Ca3DyAs3 in Cc by r2SCAN+rVV10 shifted to the HSE06 gap -> zero-frequency electronic refractive index 3.15, high-frequency dielectric constant 9.92, RI at 589 nm 4.12, zero-frequency electronic birefringence Δn(0) 0.046, 589 nm birefringence 0.344, photon energy hν at the 1 per micron onset of direct absorption 1.68 eV
SrSnGeBr6 in P42nm by r2SCAN+rVV10 -> volume per atom 34.6 Å^3/atom
C12H36Cl2P4W in I-42m by r2SCAN+rVV10 -> volume per atom 9.5 Å^3/atom
ScFeB2 in Pnma by r²SCAN -> density of states at the Fermi energy 0.18 per eV per atom